Simulation summary

With r2SCAN, we obtain for undissociated screw dislocation with interstitial C at its core, in Si (No. 227) (Burgers vector 1/2⟨110⟩, line along ⟨110⟩, core structure: glide set, reconstructed with a double period, one defect per 15.4 Å of line) (remark: this method missed its lab check) a segregation energy to the dislocation for charge state 0, sign chosen so that positive means attraction of 2.17 eV.
Calculations on Mg_i at the core of the mixed threading dislocation with b = 1/3⟨11-23⟩ in GaN (No. 186) (Burgers vector b = 1/3⟨11-23⟩, ξ ∥ [0001], glide plane (1-100), most stable core structure found, defect spacing of 10.4 Å along the dislocation line) with r2SCAN (remark: this method missed its lab check in Si; the core shifts or is rebuilt, so it depends on the defects' spacing; may not be converged with the cell's size; the clean core glided as it trapped holes) yield a defect–dislocation interaction energy, attraction counted as positive, Fermi energy 0.5 eV above the valence band edge of 3.49 eV and a defect–dislocation interaction energy, attraction counted as positive, Fermi energy 1.99 eV above the valence band edge of 5.65 eV.
Calculations on substitutional Zr (W site) at the 1/2⟨111⟩ dislocation of screw character in W (No. 229) (dislocation with b = 1/2⟨111⟩ lying along ⟨111⟩, defect–image distance 8.2 Å along the line) with RPBE on PBEsol geometries (remark: the same calculation in r2SCAN missed its lab check) yield a segregation energy to the dislocation, sign chosen so that positive means attraction of 0.13 eV.
Calculations on Na interstitial at the Si-core 30° basal Shockley partial dislocation in SiC (No. 186) (4H polytype, Burgers vector 1/3⟨1-100⟩, line along ⟨11-20⟩, glide plane (0001), core structure: glide set, with its core atoms paired along the line, one defect per 12.3 Å of line) with r2SCAN (remark: this method missed its lab check in Si) yield a defect–dislocation interaction energy, attraction counted as positive, Fermi energy 0.44 eV above the valence band edge of 2.63 eV and a defect–dislocation interaction energy, attraction counted as positive, Fermi energy 2.44 eV above the valence band edge of 2.63 eV.
Calculations on substitutional Al on the Ge site at the 90° Shockley partial dislocation in Ge (No. 227) (Burgers vector 1/6⟨112⟩, line along ⟨110⟩, glide plane (111), core structure: glide set, with the double-period reconstruction, one defect per 16.1 Å of line) with HSE06 on r2SCAN geometries (remark: the same calculation in r2SCAN missed its lab check in Si; an electronic state is unsure) yield a segregation energy to the dislocation for charge state -1, sign chosen so that positive means attraction of 0.34 eV.
With r2SCAN, we obtain for interstitial Zn at the Ga core of the 90° Shockley partial in GaAs (F-43m) (Burgers vector 1/6⟨112⟩, line along ⟨110⟩, glide plane (111), core structure: glide set, with the double-period reconstruction, one defect per 16.0 Å of line) (remark: this method missed its lab check in Si; includes the potential of a charged line, which depends on the cell) a defect–dislocation interaction energy, attraction counted as positive, Fermi energy 0.21 eV above the valence band edge of 1.48 eV and a defect–dislocation interaction energy, attraction counted as positive, Fermi energy 0.82 eV above the valence band edge of 1.30 eV.
Calculations on Ar on Rh's site at the 1/2⟨110⟩ 60° dislocation in Rh (Fm-3m) (Burgers vector 1/2⟨110⟩, line along ⟨110⟩, glide plane (111), one defect per 8.0 Å of line) with r2SCAN on PBEsol geometries (remark: this method missed its lab check in other metals; relaxed with another moment than this method's) yield a segregation energy to the dislocation, sign chosen so that positive means attraction of 1.45 eV.
With r2SCAN on PBEsol geometries, we obtain for Os_Cu at the 1/2⟨110⟩ edge dislocation in Cu (No. 225) (Burgers vector b = 1/2⟨110⟩, ξ = ⟨112⟩, glide on (111), linear defect density of 1 per 8.7 Å) (remark: this method missed its lab check) a segregation energy to the dislocation, sign chosen so that positive means attraction of 0.05 eV.
Calculations on Cr_Ir at the 1/2⟨110⟩ edge dislocation in Ir (No. 225) (Burgers vector b = 1/2⟨110⟩, ξ = ⟨112⟩, glide on (111), linear defect density of 1 per 9.4 Å) with r2SCAN on PBEsol geometries (remark: this method missed its lab check in other metals) yield a segregation energy to the dislocation, sign chosen so that positive means attraction of 0.24 eV.
Calculations on Re_Mo at the 1/2⟨111⟩ edge dislocation in Mo (No. 229) (Burgers vector b = 1/2⟨111⟩, ξ = ⟨112⟩, glide on (110), linear defect density of 1 per 7.7 Å) with RPBE on PBEsol geometries (remark: the same calculation in r2SCAN missed its lab check in other metals) yield a segregation energy to the dislocation, sign chosen so that positive means attraction of 0.29 eV.
Calculations on In at an Ru lattice site, (0001)⟨11-20⟩ edge dislocation, in Ru (No. 194) (dislocation with 1/3⟨11-20⟩ Burgers vector on the (0001) slip plane, line parallel to ⟨1-100⟩, supercell length 9.3 Å per defect along the line) with RPBE on PBEsol geometries (remark: the same calculation in r2SCAN missed its lab check in other metals) yield a segregation energy to the dislocation, sign chosen so that positive means attraction of 1.98 eV.